Computed values

Q: What does PBEsol on r²SCAN geometries give for Cu-site Ga in amorphous Cu50Zr50 (averaged over sites) (remark: not checked against measurements; a learned potential made the glass; only 1 site gave a value; sites were chosen for an easy hop of the host's atom)?
A: The E_bind to an adjacent Cu vacancy (> 0 for attraction) is -0.01 eV.